Calculated properties

gaseous SbH2(SMe), name: dihydrido(methanethiolato)antimony by ωB97M-V without VV10//ωB97X-D3(BJ) (remark: not checked against measurements) → mean static electronic polarisability 11.8 Å3
an isolated pair of neutral Ti and Ag atoms, lowest electronic state found, the interaction energy over the bare nuclei's repulsion by scalar-relativistic r2SCAN (remark: not checked against measurements; r2SCAN's free Ti atom has a configuration that isn't the lowest in CCSD(T)) → screening function at an interatomic distance of 1.5 Å 0.00137, screening function at an interatomic distance of 1.6 Å 0.000926, screening function at an interatomic distance of 1.8 Å 0.000351, screening function at an interatomic distance of 2 Å 3.4e-05, screening function at an interatomic distance of 2.2 Å -0.000143, screening function at an interatomic distance of 2.4 Å -0.000239
HfZrO4 (space group Pc), W on Hf's site next to a vacancy of Zr, polar orthorhombic phase, Hf and Zr in alternate (001) planes, charge -2, atom: W with 7 O at 1.78 to 2.58 Å, part of the defect by HSE06 ΔSCF on r2SCAN geometries (remark: such values missed their lab check, which had only other elements) → W 4f XPS chemical shift vs. W on the Hf site (q = +2) -0.79 eV
electron-impact cracking of RhH(CO)₂ gas to RhH(CO)⁺ + CO + 2e⁻ by ωB97M-V//ωB97X-D3(BJ) (remark: not checked against measurements) → thermochemical threshold at 0 K 9.51 eV
La₄Sb₃ (space group No. 220), r²SCAN geometry by r2SCAN+SOC (remark: without dispersion, so weakly bound layers or chains may lie too far apart) → ρ₀λ figure of merit in the constant-mean-free-path approximation 26.2 ×10⁻¹⁶ Ω m²
monoclinic HfO2 (space group P21/c), interstitial O, charge -2 by r2SCAN → q_Bader(Hf) averaged over 2 atoms 3.3 Å from the defect center 2.63 e, QTAIM charge of a single O atom 4.1 Å away from the defect centre -1.34 e, QTAIM charge of a single O atom 4.5 Å away from the defect centre -1.36 e
Al-doped polar orthorhombic (Pca2_1) ZrO₂ with Al on 6.25% of cation sites, compensating vacancies on 1.56% and uncompensated vacancies on 3.12% of the O sites, stress-free, one Zr₃₀Al₂O₆₁ SQS, monodomain, 1 = long axis, 3 = polarization direction with fluorite as the nonpolar reference by PBEsol (remark: not checked against measurements) → stiffness matrix element C11 332 GPa, stiffness matrix element C22 357 GPa, stiffness matrix element C33 350 GPa, stiffness matrix element C23 126 GPa, stiffness matrix element C13 111 GPa, stiffness matrix element C12 139 GPa
Si(100)(2×1) saturated with one OH/H pair per dimer (all OH on one side of the row), (dimethylamino)trimethylsilane adsorbed, lateral cell area: 1.18 nm² by ωB97M-V//r2SCAN+rVV10 (remark: not checked against measurements) → ΔE_ads for the molecularly adsorbed state (negative = stable) -0.78 eV
the gas-phase dissociative electron attachment e⁻ + MoOBr4 → MoOBr3 + Br⁻ by ωB97M-V//ωB97X-D3(BJ) (remark: not checked against measurements) → thermochemical threshold at 0 K -2.19 eV
reaction H₂O + GeF₂(SiH₃)₂ → GeF₂(OH)(SiH₃) + SiH₄ in aqueous solution, non-ionized species at 1 mol·L⁻¹ in pure water, solvent not modeled explicitly by PBE0-D3(BJ)/SMD//B3LYP-D4 (remark: checked against only a few measurements) → Gibbs free energy of reaction at 25 °C -25.7 kJ mol⁻¹
decomposition of surface-bound SiF₃CH₃ to SiF₂CH₃* and F* on Ru/Si-terminated CsCl-type RuSi (110) by r2SCAN+rVV10//rev-vdW-DF2 (remark: not checked against measurements) → ΔE of reaction with adsorbates at infinite separation 0.05 eV
elementary step CH₂CH₂I* + * → CH₂ICH* + H* on W(110) by optB88-vdW//rev-vdW-DF2 (remark: the same calculation in rev-vdW-DF2 missed its lab check; the path may rise further; only an estimate, as no saddle converged) → transition-state energy relative to the adsorbed reactant 0.07 eV